[ωB97X-D3(BJ)] gas-phase reaction MoO2Br2 + SiH3OH → MoO(OSiH3)(OH)Br2, second reactant: a molecular model of a lone silanol, in its smallest model; surface modeled: silica: H···O distance for the cleaved bond in the product = 4.13 angstrom, Mayer bond order of the broken H-O bond in the product = 0.00, length of the newly formed Mo–O bond in the product = 1.84 angstrom, Mayer bond order of the new Mo-O bond in the product = 1.03, length of the newly formed H–O bond in the product = 0.97 angstrom, Mayer bond order of the new H-O bond in the product = 0.93
[harmonic transition-state theory on rev-vdW-DF2] surface reaction MoO2(NH3)Br2(ads) → MoO2Br2(ads) + NH3(ads) on Mo/N-terminated β-Mo2N(001) (remark: this method missed its lab check on barriers; the program warned about an electronic state; a lower minimum than the products' lies just after the saddle): log10 of the reverse reaction rate per site in s⁻¹ at unit coverages and 300 °C = 4.6
[ωB97M-V//ωB97X-D3(BJ)] gas-phase dissociative electron attachment e⁻ + Ga(CH2tBu)Cl2 → Ga(CH2tBu)Cl⁻ + Cl (remark: not checked against measurements): thermochemical threshold E_th(0 K) = 2.44 eV
[HSE06 ΔSCF on r2SCAN+rVV10 geometries] hydroxylated α-Al2O3(0001), with 15.3 bridging OH per nm², C atom (in C3H7AlO; bonded to H, O and 2 C) of the adsorbed product of the step O-H* + O-AlMe(OiPr)* → (O)2Al(OiPr)* + CH4 (earlier: AlMe2(OiPr) monomer binds at O-H and loses Me as CH4), coverage 0.73 per nm² (remark: its lab check passed, but had no case like this; the product may have lower forms): carbon 1s ionisation energy referred to the adsorbate-free surface's vacuum level after calibration against a single measured line = 290.78 eV
[PBE0-D3(BJ)] gas-phase reaction In(OEt)3 + NH3 → In(NH2)(OEt)2 + EtOH (remark: not checked against measurements): enthalpy of reaction at 298 K = 14.8 kJ mol⁻¹, ΔS of reaction at T = 298 K and p = 1 bar = 23 J/(mol K)
[HSE06 on r2SCAN geometries] F-substituted β-Ga2O3 (C2/m, F on O sites, F/(F+O) = 5.56 at.%, 3.2×10²¹ cm⁻³), dopants: neutral and periodic, site neighbors: 3 Ga (1 tetrahedral), lattice: undoped r2SCAN, site symmetry: m, SOC: off (remark: not checked against measurements; another form is close in energy, and other methods may prefer it): Fermi level relative to the conduction band minimum = 1.969 eV
[PBE0-D3(BJ)//ωB97X-D3(BJ)] gas-phase EI fragmentation pathway Mo(CO)5(PH3) + e⁻ → [Mo(CO)5]⁺ + PH3 + 2e⁻ (remark: not checked against measurements): thermochemical threshold E_th(0 K) = 9.78 eV
[DFT-HSE06] O vacancy in amorphous In–Zn–O with a cation ratio In:Zn of 1:3, E_F = E_CBM, μ = ½E(O2) (remark: a learned potential made the glass; not checked against measurements): standard deviation over samples of the lowest formation energy plus long-range migration barrier, charge +2 = 0.31 eV
[PBEsol on HSE06 geometries] InGaZnO4 (P2/m), interstitial F, Ga and Zn ordered in rows, charge 0, spin 1/2, about Cs symmetry: total fluorine spin population = 0.04 electrons, total gallium spin population = -0.01 electrons, total indium spin population = 0.00 electrons, total oxygen spin population = 0.94 electrons, total zinc spin population = 0.03 electrons
[DFT-r2SCAN] 2H-MoS2 (P63/mmc), N on S's site, 2H polytype, at the measured lattice, charge -1 (remark: such values missed their lab check, which had only other elements): initial-state Mo 3d core-level binding-energy shift relative to the perfect crystal, averaged over 3 atoms 2.0 Å from the defect center = -0.41 eV, S 2p binding energy shift relative to defect-free bulk in the initial-state approximation (single atom 2.7 Å from the defect centre) = -0.55 eV, initial-state S 2p core-level binding-energy shift relative to the perfect crystal, averaged over 6 atoms 3.2 Å from the defect center = -0.49 eV, initial-state Mo 3d core-level binding-energy shift relative to the perfect crystal, averaged over 3 atoms 3.8 Å from the defect center = -0.38 eV, initial-state S 2p core-level binding-energy shift relative to the perfect crystal, averaged over 2 atoms 4.0 Å from the defect center = -0.18 eV, S 2p binding energy shift relative to defect-free bulk in the initial-state approximation (single atom 4.1 Å from the defect centre) = -0.42 eV
[HSE06 on r2SCAN geometries] amorphous In-Ga-Zn-O (In:Ga:Zn = 2:3:1), O atom (neighbours Ga at 1.86 Å (which has 4 O), Ga at 1.91 Å (4 O), Ga at 1.94 Å (3 O); 2.65 Å from the defect) at an O vacancy (charge +1; the missing O was bonded to 2 In and 1 Ga; nearest metals Ga at 1.8 Å, In at 2.5 Å, In at 2.5 Å, Zn at 2.9 Å and Ga at 3.0 Å) (remark: a learned potential made the glass; it may ionize in a larger cell; this form is never the stable one in HSE06): local s spin magnetization inside the PAW sphere = 0.009 electrons, spin-up minus spin-down p occupancy of the atom's PAW sphere = 0.038 electrons
[DFT-PBEsol] Ca and Hf co-doped wurtzite GaN (8.33% and 8.33% of cation sites, respectively), (0001) film, +2% biaxial strain, one Ga40Ca4Hf4N48 SQS (remark: not checked against measurements): clamped static relative permittivity perpendicular to the c axis = 11.60, static dielectric tensor component ε_33 at fixed strain = 13.68
[r2SCAN+rVV10] N-covered Ir(111) at a coverage of 1.3 N atoms/nm², starting from the clean surface, 0.76 nm^2 surface supercell (remark: from a provisional projection): mean N-Ir ICOHP (added N bonded to 3 Ir, in an hcp hollow) = -5.12 eV, mean N-Ir bond order ICOBI (added N bonded to 3 Ir, in an hcp hollow) = 0.72
[binary-encounter-Bethe (BEB) theory on Hartree-Fock orbitals with an ωB97M-V threshold] gaseous NtBu, name: tert-butylnitrene (remark: not checked against measurements): incident electron energy at maximum ionization cross section = 78 eV
[B2GP-PLYP-D3(BJ)//ωB97X-D3(BJ)] gas-phase dissociative ionization e⁻ + [Cu(iPr-amd)]2 → Cu(iPr-amd)⁺ + Cu(iPr-amd) + 2 e⁻, iPr-amd: N,N'-diisopropylacetamidinato (remark: not checked against measurements): thermochemical threshold E_th(0 K) = 11.32 eV
[scalar-relativistic CCSD(T)] free pair of neutral calcium and zirconium atoms, lowest electronic state found, unrestricted calculation (remark: unlike r2SCAN's): net number of unpaired electrons at 0.8 Å = 0.00, net number of unpaired electrons at 1 Å = 2, net number of unpaired electrons at 1.8 Å = 0.00, net number of unpaired electrons at 2 Å = 0.00